BaCaLa(100) (P4/nmm, #129), d_slab = 5.9 Å by DFT (PBEsol) (remark: doubtful) -> D(E) averaged from about 0.2 eV below to about 0.2 eV above EF 1.794 states/eV per atom
V4AgGaC2(11-20) (P-6m2, #187), d_slab = 5.8 Å by DFT (PBEsol) -> D(E) averaged from about 0.2 eV below to about 0.2 eV above EF 0.789 states/eV per atom
Sr8Ca(101) (I4/mmm, #139), d_slab = 10.6 Å by TASK -> D(E) averaged from about 0.2 eV below to about 0.2 eV above EF 1.083 states/eV per atom
BaMgCu (P4/nmm), (100) surface, 4.3 Å film by DFT (PBEsol) -> D(E) averaged from about 0.2 eV below to about 0.2 eV above EF 0.834 states/eV per atom
WCo2Al(110) (P4/mmm, #123), d_slab = 9.6 Å by HSE06 hybrid DFT -> D(E) averaged from about 0.2 eV below to about 0.2 eV above EF 0.421 states/eV per atom
BaCu2Ga5 (Immm), (010) surface, 7.1 Å film by r²SCAN+SOC -> D(E) averaged from about 0.2 eV below to about 0.2 eV above EF 0.321 states/eV per atom
Mg6PtAg2 (P-3m1), (10-10) surface, 16.2 Å film by r2SCAN meta-GGA (remark: doubtful: the cells may differ in a second way, such as a distortion that only some of them made, so their differences needn't come from the stated change) -> D(E) averaged from about 0.2 eV below to about 0.2 eV above EF 0.395 states/eV per atom
Nb4RhPt3(110) (P4/mmm, #123), d_slab = 9.9 Å by rev-vdW-DF2 -> D(E) averaged from about 0.2 eV below to about 0.2 eV above EF 0.929 states/eV per atom
Ti3CN2 (P4/nmm), (100) surface, 7.5 Å film by HSE12s -> D(E) averaged from about 0.2 eV below to about 0.2 eV above EF 0.313 states/eV per atom
WMo2Cr (P4/mmm) by MS-PBEl (remark: doubtful) -> D(E) averaged from about 0.2 eV below to about 0.2 eV above EF 0.511 states/eV per atom, average Fermi velocity 4.372 10⁵ m/s
Hf3TaRh2(110) (P4/mmm, #123), d_slab = 9.2 Å by DFT-LDA -> D(E) averaged from about 0.2 eV below to about 0.2 eV above EF 0.809 states/eV per atom
La2Y3(11-20) (R-3m, #166), d_slab = 3.6 Å by HSE12 (remark: doubtful: the cells may differ in a second way, such as a distortion that only some of them made, so their differences needn't come from the stated change) -> D(E) averaged from about 0.2 eV below to about 0.2 eV above EF 1.886 states/eV per atom
Au3Ag2CuIn2 (Cm, #8) by r2SCAN meta-GGA -> D(E) averaged from about 0.2 eV below to about 0.2 eV above EF 0.280 states/eV per atom
Ta4MoCr(110) (P4/mmm, #123), d_slab = 11.2 Å by DFT-LDA -> D(E) averaged from about 0.2 eV below to about 0.2 eV above EF 0.969 states/eV per atom
LaRhGa(10-10) (P-62m, #189), d_slab = 6.1 Å by r²SCAN+SOC -> D(E) averaged from about 0.2 eV below to about 0.2 eV above EF 0.647 states/eV per atom
Y5PtSe4 (I4/mmm) by r2SCAN meta-GGA (remark: doubtful) -> D(E) averaged from about 0.2 eV below to about 0.2 eV above EF 0.450 states/eV per atom
Sc2Rh4ZnSn(10-10) (R-3m, #166), d_slab = 3.8 Å by DFT (PBEsol) -> D(E) averaged from about 0.2 eV below to about 0.2 eV above EF 0.459 states/eV per atom
RuIrO4(100) (I4_1md, #109), d_slab = 9.5 Å by HSE06 hybrid DFT -> D(E) averaged from about 0.2 eV below to about 0.2 eV above EF 0.285 states/eV per atom
AgCuNiSn (Ama2), (100) surface, 8.7 Å film by HSE06 hybrid DFT -> D(E) averaged from about 0.2 eV below to about 0.2 eV above EF 0.305 states/eV per atom
Sn3Ge5C2 (Imm2) by rev-vdW-DF2 -> D(E) averaged from about 0.2 eV below to about 0.2 eV above EF 0.174 states/eV per atom, isotropic shear modulus μ (Hill approximation) 31.28 GPa, polycrystalline Young's modulus (Hill) 80.69 GPa, ν (Hill average) 0.290, estimated Vickers hardness (empirical correlation) 4.723 GPa, polycrystalline longitudinal elastic wave velocity vl 4.364 km/s
CsF2, (001) film, about 11 Å thick, with Br for the outermost F by DFT (PBEsol) (remark: doubtful: the average over energy may be far from the value at the Fermi level itself, and can even change the other way) -> D(E) averaged from about 0.2 eV below to about 0.2 eV above EF 1.531 states/eV per atom
Pd2In(001) (Pnma, #62), d_slab = 12.4 Å by HSE06 hybrid DFT -> D(E) averaged from about 0.2 eV below to about 0.2 eV above EF 0.254 states/eV per atom
Y3Ni2Zn (P4/mmm) by rVV10 -> D(E) averaged from about 0.2 eV below to about 0.2 eV above EF 0.760 states/eV per atom
CrAl8 (I4/mmm), (001) surface, 5.9 Å film by HSE06 hybrid DFT -> D(E) averaged from about 0.2 eV below to about 0.2 eV above EF 0.450 states/eV per atom, spin polarisation near the Fermi level -6.81 %, maximum local spin moment 4.022 Bohr magnetons